DFT results

Crystal  Symmetry  Method  Remark  Result
Ca2Ni16Zn  R3m  r2SCAN  -  field gradient Vzz (Zn) 2.05 ×10²¹ V/m²; field gradient's asymmetry (Zn) 0.00; quadrupole coupling size (Zn) 6.04 MHz; highest NQR line (Zn) 1.81 MHz
Ba₂AlNpTe₅  Cmc2₁  r²SCAN+rVV10  -  electrons per atom (filled shells, Ba 5p) 6.0; band centre from the valence band top (filled shells, Ba 5p) -13.30 eV; electrons per atom (filled shells, Al 3p) 1.8; electrons per atom (filled shells, Np 6d) 2.0; electrons per atom (filled shells, Np 5f) 4.2; band centre from the valence band top (filled shells, Np 5f) -0.44 eV
La₂TiIr₃Ge₄  P4̄m2  r2SCAN  -  quadrupole coupling size (Ti) 10.8 MHz; highest NQR line (Ti) 2.32 MHz
Ba₃Be₂O₅  P2₁/c  r²SCAN shifted to the HSE06 gap  -  refractive index at 589 nm (at 38° from a) 1.84; refractive index at 589 nm (along b) 1.84; refractive index at 589 nm (at 49° from c) 1.85
Ti₂Ni₄Zn₃  C2/m  r2SCAN  -  wavelength (dip in reflectance) 460 nm; reflectance (dip in reflectance) 52 %
La₆IrSe₃S₂  C2/m  r²SCAN+rVV10  -  calculated band gap 0.00 eV
NaLiSn2Br6  R3  r²SCAN+rVV10  -  volume 30.6 Å³ per atom
MnPt₄Cu₃  I4/mmm  r2SCAN  -  elastic constant (C11) 284 GPa; elastic constant (C12) 172 GPa; elastic constant (C13) 174 GPa; elastic constant (C33) 237 GPa; elastic constant (C44) 98.2 GPa; elastic constant (C66) 107 GPa
C12H16O2  P-1  r²SCAN + SOC  -  valence spin splitting 0.00 meV; valence spin splitting coefficient α 0.00 eV Å; conduction spin splitting 0.00 meV; conduction spin splitting coefficient α 0.00 eV Å
ScCm2TaO7  Imma  r2SCAN  -  mean Bader charge (Sc) 2.13 e; mean Bader charge (Cm) 2.15 e; mean Bader charge (Ta) 3.05 e; mean Bader charge (O) -1.35 e
Y2ZnCrO6  P-1  r²SCAN+U  -  other spins edge below the valence band top 0.28 eV; other spins edge above the conduction band bottom 1.57 eV
cubic SrTaO₃  -  r2SCAN  -  electrons per atom (filled shells, Ta 5d) 2.9; band centre from the Fermi level (filled shells, Ta 5d) -6.04 eV; electrons per atom (filled shells, O 2p) 5.1; band centre from the Fermi level (filled shells, O 2p) -6.90 eV
Ti₃BTe  P2₁/m  r2SCAN  -  colour CIELAB (L*) 76; colour CIELAB (a*) 1; colour CIELAB (b*) 1; colour CIELAB (C*) 1
Mg6NiCu  Amm2  r2SCAN  -  permittivity at 633 nm (ε1) -22; permittivity at 633 nm (ε2) 21
La₂AuGa  P4/mmm  r2SCAN  -  volume 26.9 Å³ per atom
EuNiAl₉  P6₃/mmc  r2SCAN  -  field gradient Vzz (Eu) -4.47 ×10²¹ V/m²; field gradient's asymmetry (Eu) 0.00; quadrupole coupling size (Eu) 97.5 MHz; highest NQR line (Eu) 29.3 MHz; field gradient Vzz (Ni) 0.04 ×10²¹ V/m²; field gradient's asymmetry (Ni) 0.91
Mg₄NiGa₃  Pmm2  r2SCAN  -  wavelength (dip in reflectance) 550 nm; reflectance (dip in reflectance) 63 %
CmB₃O₆  C2/c  r²SCAN shifted to the HSE06 gap  -  onset of direct absorption at 1 per μm 7.07 eV; calculated onset above band gap 0.19 eV; onset of direct absorption at 10 per μm 8.42 eV; direct absorption at 589 nm 0.00 per μm; efficiency of an ideal solar cell 0.5 μm thick by direct absorption 0.0 %
MnNp2N3  Immm  r2SCAN  -  reflectance (450 nm) 35 %; reflectance (550 nm) 35 %; reflectance (633 nm) 37 %; reflectance (650 nm) 38 %
TiSn₉O₂₀  C2/m  r2SCAN  -  field gradient Vzz (Ti) -2.54 ×10²¹ V/m²; field gradient's asymmetry (Ti) 0.63; quadrupole coupling size (Ti) 15.2 MHz; highest NQR line (Ti) 3.11 MHz
NaZr₂VF₁₁  C2/m  r²SCAN+U  -  elastic constant (C46) -7.3 GPa
Rh3Bi2S2  C2/m  r2SCAN  -  colour CIELAB (L*) 77; colour CIELAB (a*) 0.00; colour CIELAB (b*) 3; colour CIELAB (C*) 3
Mg14MnCrO16  Pmmm  r²SCAN+U  -  largest spin moment within a sphere 4.14 μB
Mg₃RhBi  Pm  r2SCAN  -  interband ε2 (3 eV) 12; interband ε2 (5 eV) 6.0
Y5Sn2Sb2  Cmce  r²SCAN+rVV10  -  electrons per atom (filled shells, Y 4d) 2.1; band centre from the Fermi level (filled shells, Y 4d) -2.28 eV; electrons per atom (filled shells, Sn 5s) 1.3; band centre from the Fermi level (filled shells, Sn 5s) -7.72 eV; electrons per atom (filled shells, Sn 5p) 3.1; band centre from the Fermi level (filled shells, Sn 5p) -2.35 eV
Sr8AuBi5  I-4  r²SCAN shifted to the HSE06 gap + SOC  -  refractive index at 589 nm (across c) 3.56; refractive index at 589 nm (along c) 3.36
Ir₅In₃  Cmmm  r2SCAN  -  states at the Fermi level per eV per atom of its element (Ir 5d) 0.84; states at the Fermi level per eV per atom of its element (In 5s) 0.052; states at the Fermi level per eV per atom of its element (In 5p) 0.18
SrPa₂S₆  P3̄1m  r²SCAN+rVV10  -  volume 28.4 Å³ per atom
CaMg2Pd3  P4/mmm  r2SCAN  metallic, and in good metals electrons carry most of the heat  bulk over shear modulus 4.09; longitudinal sound speed 4.17 km/s; transverse sound speed 1.79 km/s; mean sound speed 2.02 km/s; Debye temperature 232 K; minimum lattice thermal conductivity 0.64 W/(m K)
UO2At  Cmcm  r²SCAN+rVV10 shifted to the HSE06 gap  -  calculated onset above band gap 0.54 eV; onset of direct absorption at 10 per μm 1.95 eV; direct absorption at 589 nm 17 per μm; efficiency of an ideal solar cell 0.5 μm thick by direct absorption 20.0 %
Ag₁₀Ge₄O₁₃  P1̄  r2SCAN  -  electron density of states mass 0.41 m_e; effective density of conduction states at 300 K 6.6e+18 per cm³; distance to the next conduction band 1.50 eV; hole mass 7.4 m_e; hole density of states mass 7.8 m_e; effective density of valence states at 300 K 5.5e+20 per cm³
TlAgThBr₆  P3̄1c  r²SCAN+rVV10  -  quadrupole coupling size (Th) 395 MHz; highest NQR line (Th) 119 MHz; field gradient Vzz (Br) -8.51 ×10²¹ V/m²; field gradient's asymmetry (Br) 0.45; quadrupole coupling size (Br) 63.5 MHz; highest NQR line (Br) 32.8 MHz